Q: What does vdW-DF2 give for Na2CdOTe (space group P4/mmm)?
A: The spectral reflectance at 589 nm is 27.56 %, the refractive index at a wavelength of 589 nm is 2.872, the extinction coefficient at 589 nm is 0.932, the refractive index at a wavelength of 193 nm is 1.504 and the extinction coefficient at 193 nm is 1.311.